DFT results

With optB86b-vdW, we obtain for GaIn7GeP7 in P1 (dopants far apart) a calculated HOMO-LUMO energy gap ΔE_HL of 0.000 eV.
Calculations on a neutral Sn vacancy defect (VSn) (site 2 of 2) in Sn2CdPbSe4 in Pm (32-atom supercell) with r2SCAN yield a calculated HOMO-LUMO energy gap ΔE_HL of 0.000 eV.
With HISS, we obtain for neutral interstitial F (F_i) in WCuBa2O6 in I4/mmm (30-atom supercell) a calculated HOMO-LUMO energy gap ΔE_HL of 0.228 eV, a total magnetic moment per cell of 2 Bohr magnetons and a largest local spin magnetic moment μ_spin of 0.823 Bohr magnetons.
Calculations on Ta incorporated on the Re sublattice (TaRe) in ReCoBa2O6 in Fm-3m (1 out of 4) with BEEF-vdW (remark: not the ground state) yield a calculated HOMO-LUMO energy gap ΔE_HL of 0.000 eV.
With HSE06, we obtain for Te incorporated on the Sb sublattice (TeSb) (next to 1 Ga and 3 In) in Ga2In6As5Sb3 in Pm (1 out of 6) a calculated HOMO-LUMO energy gap ΔE_HL of 0.000 eV.
With PBEsol, we obtain for a neutral Rb vacancy defect (VRb) in RbFrSb3 in Fmmm (30-atom supercell) a calculated HOMO-LUMO energy gap ΔE_HL of 0.000 eV.
With rev-vdW-DF2, we obtain for AlAu2Hf3 in Fd-3m a calculated HOMO-LUMO energy gap ΔE_HL of 0.000 eV.
Calculations on a neutral Al-on-Sb antisite (site 6 of 7) in Ga5Al2Sb7 in R3m (42-atom cell) with PBEsol (remark: doubtful: it relaxed to a cell whose proportions differ from the given one's by over 8%) yield a calculated HOMO-LUMO energy gap ΔE_HL of 0.000 eV.
Calculations on Sc substituting for Zn (site 1 of 8) in ZnS in P3m1 (1 in 24) with DD-RSH-CAM yield a calculated HOMO-LUMO energy gap ΔE_HL of 0.000 eV, a total magnetic moment per cell of 1 Bohr magnetons and a largest local spin magnetic moment μ_spin of 0.298 Bohr magnetons.
Calculations on Pd substituting for In (site 2 of 2) in gamma-InSe in R3m (1 in 14) with rev-vdW-DF2 yield a calculated HOMO-LUMO energy gap ΔE_HL of 0.000 eV.
With GFN1-xTB (tight binding), we obtain for ordered Sn0.0625Si0.9375 in Cm a calculated HOMO-LUMO energy gap ΔE_HL of 0.082 eV.
With r²SCAN+rVV10, we obtain for P incorporated on the Ge sublattice (PGe) in ordered Sn0.5Ge0.125Si0.375 in Amm2 (1 out of 4) a calculated HOMO-LUMO energy gap ΔE_HL of 0.000 eV.
Calculations on a neutral Ge vacancy defect (VGe) (site 2 of 2) in Zn2KRb3Ge2 in Pm (32-atom supercell) with vdW-DF2 yield a calculated HOMO-LUMO energy gap ΔE_HL of 0.046 eV.
Calculations on a neutral Sb-on-In antisite defect (SbIn) (site 2 of 3) in AlIn5Sb6 in P-4m2 (24-atom supercell) with MS0 yield a calculated HOMO-LUMO energy gap ΔE_HL of 0.000 eV.
Calculations on a neutral Hg vacancy defect (VHg) (next to 4 Se) in Hg2Cd2SSe3 in Pm (32-atom supercell) with optB88-vdW yield a calculated HOMO-LUMO energy gap ΔE_HL of 0.000 eV.
With r²SCAN+D3(BJ)-ATM, we obtain for a neutral In vacancy defect (VIn) (site 4 of 8) in In8Te3Se4S in P3m1 (48-atom supercell) a calculated HOMO-LUMO energy gap ΔE_HL of 0.000 eV.